Simulation summary

## MnFeSi₂ in #225, Ni-for-Mn substitution, 1 in every 8 substituted
r2SCAN-L results
D(E) averaged from about 0.4 eV below to about 0.4 eV above E_F: 0.634 states/eV per atom

## BiGaO3 in R-3
HISS results
remark: doubtful
hole effective mass m_h* harmonically averaged over directions: 1.376 mₑ

## V₃Ni in #223, Ti-for-Ni substitution, 1 in every 8 substituted
PBEsol results
D(E) averaged from about 0.4 eV below to about 0.4 eV above E_F: 1.235 states/eV per atom

## K3VO4 in I-42m, (100) surface, 11.1 Å film
PBEsol results
conduction band minimum below the vacuum level: 1.41 eV

## Pt2AuCu5 in I4/mmm, neutral Pt-on-Cu antisite (next to 2 Au, 6 Cu and 4 Pt), 32-atom cell, from the pure elements
HSE06 results
remark: doubtful: it includes the strain energy of another functional's geometry
ΔE_f: 0.49 eV

## AuCu₂Zn in #25
TASK results
D(E) averaged from about 0.2 eV below to about 0.2 eV above E_F: 0.247 states/eV per atom
mean Fermi velocity ⟨v_F⟩: 11.06 10⁵ m/s

## InSnBi in #156
r2SCAN results
unit-cell edge length a: 3.458 angstrom
lattice parameter c: 8.309 angstrom
density: 8.537 g cm⁻³
average nearest-neighbor distance: 3.356 angstrom
shortest interatomic distance d_min: 3.311 angstrom

## (1 0 0)-oriented In₄AlAs₂Sb₃ surface in #44, slab thickness = 8.9 Å
N12-SX results
calculated band gap: 1.31 eV

## Ba₂Cu₃O₄Br₂ in #69, Sb-for-Cu substitution (site 1 of 2), 1 in every 9 substituted
r2SCAN results
D(E) averaged from about 0.4 eV below to about 0.4 eV above E_F: 0.150 states/eV per atom
spin polarisation near the Fermi level: 10.91 %
net spin magnetic moment per cell: 2.277 Bohr magnetons
largest local spin magnetic moment μ_spin: 0.660 Bohr magnetons

## CaIr₂Sn₂ in #67, Zr-for-Ca substitution, 1 in every 6 substituted
r2SCAN+SOC results
remark: doubtful: it includes the strain energy of another functional's geometry
ΔE_sub: 0.81 eV

## In₃Ga₂P₂As₃ in #8, neutral In antisite on the Ga site (next to 3 As and 1 P), 30-atom supercell, referenced to the pure elements
WC results
remark: doubtful: it includes the strain energy of another functional's geometry
ΔE_f: 0.33 eV

## (1 0 0)-oriented YbRu₂Si₂ surface in #139, slab thickness = 6.2 Å
HSE06 results
remark: doubtful: it includes the strain energy of another functional's geometry
surface energy γ: 2.17 J m-2

## CaCu2GeSe4 in I-42m
PBEsol results
elastic tensor component C13: 51.04 GPa
elastic tensor component C33: 50.09 GPa
elastic tensor component C44: 9.15 GPa
polycrystalline Poisson's ratio ν (Hill average): 0.418
polycrystalline longitudinal sound velocity: 3.723 km s⁻¹

## 3R-copper aluminum oxide, Ta-for-Cu substitution, x_Ta = 25%
HSE06 results
calculated HOMO-LUMO gap: 0.000 eV
net spin magnetic moment per cell: 1.997 Bohr magnetons
largest local spin magnetic moment μ_spin: 1.085 Bohr magnetons

## BaIrNiZn in #160, Mg-for-Zn substitution, 1 in every 8 substituted
PET-OMAD-S (machine-learned potential) results
ΔE_sub: 0.59 eV

## L12 NbIr₃, Al-for-Nb substitution, 1 in every 8 substituted
PET-OMAD-S (machine-learned potential) results
ΔE_sub: 0.43 eV

## Mg6CdZnO8 in C2/m
DSH results
calculated widest band gap in the vicinity of the Fermi level: 5.986 eV
calculated HOMO-LUMO gap: 5.986 eV

## Sc₂FeAl₄Si₂ in #139, neutral Sc vacancy, 36 atoms per supercell
r2SCAN+rVV10 results
D(E) averaged from about 0.4 eV below to about 0.4 eV above E_F: 0.431 states/eV per atom

## (1 1 0)-oriented Mn₃Au₄ surface in #139, slab thickness = 7.0 Å
r2SCAN results
remark: not the ground state
calculated band gap: 0.00 eV

## (1 1 0)-oriented Ti₄MoNi surface in #123, slab thickness = 4.4 Å
WC results
remark: doubtful: it includes the strain energy of another functional's geometry
surface energy γ: 2.17 J m-2

## (11-20)-oriented Ag₂GaAl₄ surface in #166, slab thickness = 7.5 Å
HSE06 results
vacuum work function: 4.26 eV

## (1 1 0)-oriented Rb₄HfTe₄ surface in #121, slab thickness = 15.7 Å
N12 results
ionization potential: 3.81 eV

## Sb₂H₈IBr in #99
HSE06+D3 results
ΔE_mix vs. P4/nmm SbH₄Br and P4/nmm SbH₄I: 4.459 meV per atom
polycrystalline Poisson's ratio ν (Hill average): 0.302

## MgMo2Si2 in P4/mbm, Ta substituting for Mo, 1 in 12
PBEsol results
D(E) averaged from about 0.4 eV below to about 0.4 eV above E_F: 0.257 states/eV per atom